{"formula": "hydroxylated monoclinic HfO2(001) surface (7.6 bridging OH/nm²)", "case": "surface Hf atom (bonded to 6 O, and to N of the adsorbate; 1.0 Å below the adsorbate-free surface's top heavy atom) beside intact adsorbed HfCp(NMe2)3, coverage 0.95 per nm²", "xc": "HSE06 ΔSCF on r²SCAN+rVV10 geometries", "remark": "its lab check passed, but had no case like this; partly dissociated, with a bond stretched by over 18%; at best metastable, as a reacted form is lower; less sure for a transition metal in a compound", "XPS chemical shift of Hf 4f7/2 from the substrate component [eV]": 0.07}